DFT results

Crystal & Symmetry & System & Method & Remark & E_surf [J/m2] \\
\hline
(102) Bi2ScS4Br surface & P21/m & - & r²SCAN+rVV10 & perhaps lowered by a distortion & 0.20 \\
Ag3Mo3O9(AsO4) & R-3m & (10-11) surface & r2SCAN & - & 0.11 \\